Calculations on orthorhombic ordered Hf0.5Zr0.5NbO4 (Amm2) ((001) plane strained biaxially by -1%) with DFT-PBEsol yield an energy relative to the unstrained cell of 4.304 meV/atom and a mean in-plane stress, positive in tension of -6.223 GPa.
Calculations on tetragonal Al2GaSb3 (I-4m2) with DFT-PBEsol yield a calculated smallest direct gap of 0.681 eV.
Calculations on rhombohedral NbAl2BaO6 (R32) with RPBE yield a density of states within about 0.2 eV of the Fermi level of 0.526 states/eV per atom.
Calculations on orthorhombic Ti2ScKO6 (Amm2) with SevenNet-0 (machine-learned potential) yield a lowest optical phonon at the zone centre (negative if imaginary) of -94.98 cm⁻¹.